First-principles data

formula; symmetry; method; result; observed
Mg7NiO8; No. 123; r2SCAN+U; magnetic moment 0.00 Bohr magnetons per atom; -
iron monosilicide (FeSi); No. 14; r²SCAN; heat of formation -0.23 eV/atom; FeSi (cubic, P213): formation enthalpy -80.4 kJ/mol
Mn2Ru2Al; No. 139; r²SCAN; "mass density 8.30 g/cc; cohesive energy 4.89 eV/atom; DOS(EF) 0.558 per eV per atom"; -
LiHgPb2; P4mm; r²SCAN; heat of formation -0.16 eV/atom; -